1. α-cristobalite SiO2(101) with 4.9 single silanols per nm², band of the C-H stretch of CH2 bonded to C and N (the lower in wavenumber of 2 such; one mode per cell) at the reacting site after the step O-H* + SiMe3(NEt2) → O-SiMe2(NEt2)* + CH4, 1.6 nm² cell: r2SCAN+rVV10 (remark: the product may have lower forms) mean length of the stretching bonds 1.099 Å, Cartesian force constant between the bond's two atoms (along the bond) 27.8 eV/Å²